Task: estimate the rev-vdW-DF2 result for CoCp2 adsorbed on Co/Si-terminated CoSi(100) precovered with 1.9 (Cp) per nm² (1.56 nm² cell).
Answer: shortest bond from adsorbate C to surface Co 2.18 Å, longest Co-C bond length within the adsorbate 2.18 Å and longest C-C bond length within the adsorbate 1.46 Å